Computed values

| crystal | space group | system | functional | remark | electronic density of states near the Fermi level (within about 0.4 eV) [states/eV per atom] |
|---|---|---|---|---|---|
| SnZrTe | P4/nmm | - | PBE | - | 0.283 |
| WNbS₄ | - | Va_Nb⁰ center in a sheet, 36 atoms per supercell | r²SCAN | doubtful | 0.473 |